DFT results

compound, system, theory, remark, result
silicon dangling bond (three carbon neighbors) with added hydrogen near the interface between SiO2 and the (11-20) face of 4H-SiC, 0.8 Å into the 4H-SiC from interface 2, r²SCAN, one site in one model; a lower structure may be missing; the same calculation in HSE06 missed its lab check, "binding energy of H relative to a free H atom (positive if bound), charge state 0 before and after binding 3.69 eV; BE vs. free H atom (EF at 4H-SiC VB edge, positive = bound) 2.45 eV; energy cost of removing the bound H as a free atom with EF at mid-gap of 4H-SiC 3.69 eV; energy cost of removing the bound H as a free atom with EF at the conduction band edge of 4H-SiC 3.66 eV"
Al_In + H near the a-Al2O3/bixbyite-In2O3(001) interface, 3.7 Å into the bixbyite In2O3 from interface 1, HSE06, one site in one model; not checked against measurements, "binding energy relative to an isolated H atom (positive when bound) with the Fermi level at the valence band maximum of bixbyite In2O3 5.21 eV; H binding energy relative to the gas-phase atom (positive when bound, EF midway between the VBM and CBM of bixbyite In2O3) 3.91 eV; energy released on binding a free H atom with the Fermi level at the bottom of the conduction band of bixbyite In2O3 2.61 eV"
substitutional W on an Ga site with added H near the amorphous Al2O3/amorphous InGaZnO4 interface, 0.5 Å into the amorphous InGaZnO4 from interface 1, HSE06, one site in one model; includes a wider rearrangement of the stack; not checked against measurements, "binding energy of H relative to a free H atom (positive if bound), charge state +2 before and after binding 2.31 eV"
O vacancy with added H near the amorphous Al2O3/amorphous InGa3Zn2O8 interface, 2.6 Å into the amorphous InGa3Zn2O8 from interface 1, HSE06, one site in one model; includes a wider rearrangement of the stack; a lower structure may be missing; the passivant doesn't stay bonded at the defect; not checked against measurements, "binding energy of H relative to a free H atom (positive if bound), charge state +2 before and after binding 1.71 eV; H binding energy with EF at the valence band edge of a-InGa3Zn2O8 (free-atom reference, positive = bound) 5.23 eV; energy released on binding a free H atom, with the Fermi level at mid-gap of amorphous InGa3Zn2O8 3.79 eV"
Si dangling bond (backed by two Si and one O) with added H near the interface of SiO2 on Si(001) (model 3), 0.8 Å into the Si from interface 2, r²SCAN, one site in one model; a lower structure may be missing; the same calculation in HSE06 missed its lab check, "binding energy of H relative to a free H atom (positive if bound), charge state 0 before and after binding 3.37 eV; binding energy relative to an isolated H atom with the Fermi level at the Si valence band maximum (positive = bound) 3.09 eV; binding energy Eb with respect to a free H atom (EF at Si mid-gap, Eb > 0 if bound) 3.37 eV; Eb vs. free H atom (EF = EC of Si, positive if bound) 3.37 eV"
substitutional Al on an Zn site with added H near the amorphous Al2O3/amorphous InGaZn4O7 interface, 0.1 Å into the amorphous InGaZn4O7 from interface 1, HISS, one site in one model; the passivant doesn't stay bonded at the defect; its depth differs with its charge; not checked against measurements, "H binding energy with EF at the valence band edge of a-InGaZn4O7 (free-atom reference, positive = bound) 5.62 eV; energy released on binding a free H atom, with the Fermi level at mid-gap of amorphous InGaZn4O7 3.92 eV; dissociation energy for release of a free H atom, EF = E_CBM of a-InGaZn4O7 2.22 eV"
defect complex of an oxygen vacancy and an added hydrogen atom near the a-SiO2/a-InGaZnO4 heterointerface (model 2), 1.7 Å into the amorphous SiO2 from interface 1, HISS, one site in one model; includes a wider rearrangement of the stack; the passivant doesn't stay bonded at the defect; not checked against measurements, "binding energy of H relative to a free H atom (positive if bound), charge state +2 before and after binding 3.18 eV"
substitutional N on an O site with added H near the amorphous HfO2/amorphous InGaZn4O7 interface, 2.7 Å into the amorphous InGaZn4O7 from interface 1, HSE06, one site in one model; the passivant doesn't stay bonded at the defect; not checked against measurements, "binding energy of H relative to a free H atom (positive if bound), charge state +1 before and after binding 3.64 eV"
substitutional Sn on an In site with added H near the amorphous HfO2/amorphous In2O3 interface, 3.0 Å into the amorphous In2O3 from interface 1, HSE06, one site in one model; not checked against measurements, "dissociation energy for release of a free H atom, EF = E_CBM of a-In2O3 3.62 eV"
Ga dangling bond (backed by three N) with added H near the interface of SiO2 on the polar faces of Al0.25Ga0.75N, "0.5 Å into the Al0.25Ga0.75N from interface 1, the metal face, (0001), of Al0.25Ga0.75N against SiO2", HSE06, one site in one model; a lower structure may be missing; not checked against measurements, "binding energy of H relative to a free H atom (positive if bound), charge state 0 before and after binding 3.32 eV; hydrogen binding energy referenced to the isolated atom in the n-type limit (Fermi energy at the CBM of Al0.25Ga0.75N, positive if favorable) 3.27 eV"
Ga dangling bond (backed by three As) with added H near the interface of HfO2 on GaAs(110), "0.9 Å into the GaAs from interface 2, the lower (110) face of GaAs against HfO2", r²SCAN, one site in one model; a lower structure may be missing; not checked against measurements, "binding energy of H relative to a free H atom (positive if bound), charge state 0 before and after binding 3.10 eV; energy cost of removing the bound H as a free atom with the Fermi energy at the valence band edge Ev of GaAs 2.29 eV; H binding energy Eb (free-atom reference, positive if bound, EF at GaAs midgap) 2.71 eV; hydrogen binding energy referenced to the isolated atom in the n-type limit (Fermi energy at the CBM of GaAs, positive if favorable) 3.10 eV"
O vacancy with added H near the amorphous HfO2/amorphous SiO2 interface, 0.3 Å into the amorphous HfO2 from interface 1, r²SCAN, one site in one model; a lower structure may be missing; the passivant doesn't stay bonded at the defect; includes a wider rearrangement of the stack; not checked against measurements, "binding energy of H relative to a free H atom (positive if bound), charge state +2 before and after binding -0.39 eV; H binding energy with EF at the valence band edge of a-HfO2 (free-atom reference, positive = bound) 4.29 eV"
O vacancy with added H near the amorphous HfO2/amorphous InGa3Zn2O8 interface, 2.0 Å into the amorphous HfO2 from interface 1, HISS, one site in one model; not checked against measurements, "binding energy of H relative to a free H atom (positive if bound), charge state +1 before and after binding 3.60 eV"
substitutional Sn on an In site with added H near the amorphous Al2O3/amorphous In3GaZn2O8 interface, 6.6 Å into the amorphous In3GaZn2O8 from interface 1, r²SCAN, one site in one model; not checked against measurements, "H binding energy with EF at the valence band edge of a-In3GaZn2O8 (free-atom reference, positive = bound) 4.34 eV; energy released on binding a free H atom, with the Fermi level at mid-gap of amorphous In3GaZn2O8 3.75 eV; dissociation energy for release of a free H atom, EF = E_CBM of a-In3GaZn2O8 3.15 eV"